When Sn2Fe5MnGe2 (No. 8) (+3% [100] uniaxial strain) is calculated with DFT-PBE, the longest distance from Sn to its first shell of neighbours is 3.054 Å and the mean transverse strain is -0.754 %. When Sn4Ni3 (No. 12) (ε_biax = +0.5% in the (001) plane) is calculated with DFT-PBE, the longest distance from Sn to its first shell of neighbours is 2.996 Å and the strain normal to the (001) plane is -0.442 %. We ran DFT (LDA) on SnSi3O8 (No. 65) (-1.6% [001] uniaxial strain) and found that its longest distance from Sn to its first shell of neighbours is 2.007 Å and its mean transverse strain is 0.505 %. When Sn2CdO3 (No. 12) (+1.2% [010] uniaxial strain) is calculated with DFT-r2SCAN, the longest distance from Sn to its first shell of neighbours is 2.224 Å and the mean transverse strain is -0.276 %. When SnSiGe2 (No. 25) (ε_biax = -1% in the (010) plane) is calculated with DFT-r2SCAN, the longest distance from Sn to its first shell of neighbours is 2.594 Å and the strain normal to the (010) plane is 0.514 %. We ran DFT-r2SCAN on Si4CSn3 (No. 6) (+3% [010] uniaxial strain) and found that its longest distance from Sn to its first shell of neighbours is 2.759 Å and its mean transverse strain is -0.874 %. We ran rev-vdW-DF2 on alpha-SnSe (ε_biax = -2.4% in the (100) plane) and found that its longest distance from Sn to its first shell of neighbours is 2.824 Å and its strain normal to the (100) plane is 1.056 %. We ran DFT-PBE on GeSnO3 (Amm2) (at 2.5 GPa) and found that its longest distance from Sn to its first shell of neighbours is 2.170 Å and its change in volume is -2.078 %. When HfZr2SnS8 (C2/m) (+3% biaxial strain in the (001) plane) is calculated with DFT-PBE, the longest distance from Sn to its first shell of neighbours is 2.612 Å and the strain normal to the (001) plane is -1.371 %. When SiSn (Pmma) (+0.75% biaxial strain in the (001) plane) is calculated with DFT-PBE, the longest distance from Sn to its first shell of neighbours is 2.801 Å and the strain normal to the (001) plane is -0.630 %. We ran DFT-r2SCAN on Pb5SnSe6 (P2/m) (+1.6% biaxial strain in the (010) plane) and found that its longest distance from Sn to its first shell of neighbours is 3.088 Å. We ran r²SCAN+D3(BJ) on SnPtSe4 (P2/m) (+0.5% biaxial strain in the (100) plane) and found that its longest distance from Sn to its first shell of neighbours is 2.712 Å and its strain normal to the (100) plane is -0.723 %.